Calculated properties

monoclinic Ga5In2P7 in Cm, No. 8, tin-for-indium substitution (Sn_In) (site 2 of 2), 1 in every 4 substituted | r²SCAN | cell length a: 13.11 Å | lattice parameter b: 3.942 Å | unit-cell edge length c: 11.90 Å | mean distance between the dopant and its 4 nearest neighbours: 2.568 Å | change in cell volume per atom: 0.655 %